DFT results

TASK on r²SCAN geometries run on 7.6×10²⁰ cm⁻³ O-doped SiC (polytype 3C, F-43m, Si-site dopant fraction 1.56%), periodic doping, neutral dopants in a C_2v configuration, cell held at the pristine r2SCAN size and shape, no spin-orbit interaction (remark: not checked against measurements) finished: share of the conduction band edge on O = 0.9 %, spin splitting of the conduction band edge (minority minus majority) = -0.013 eV
HSE06 on r²SCAN geometries run on BP (F-43m) with O on 6.25% of the P sites (2.7×10²¹ cm⁻³), periodic array of neutral dopants, at the undoped r2SCAN lattice, site symmetry 3m, no spin-orbit coupling (remark: not checked against measurements) finished: share of the conduction band edge on O = 3.7 %, spin splitting of the conduction band edge (minority minus majority) = -0.387 eV